Computed values

Compound & Space group & Functional & Result \\
\hline
SrLu2ThO6 & P-3m1 & DFT-r2SCAN & formation energy from the elements -3.7 eV per atom \\
Li3NiFe2F12 & I4_1md & r²SCAN+U & mass per unit volume 3.66 g/cm3; energy relative to the most stable decomposition products 16 meV atom⁻¹ \\
SmBiPo & Pnma & the free ion's multiplets & effective magnetic moment of the free f ion at 300 K 1.6 μ_B \\
CoVSiO5 & Cc & r²SCAN+U & energy relative to the most stable decomposition products 43 meV atom⁻¹ \\